| formula | space group | functional | effective mass of electrons [m0] |
|---|---|---|---|
| PdFe2Br6Cl2 | No. 147 | r²SCAN+U+rVV10 | 2.50 |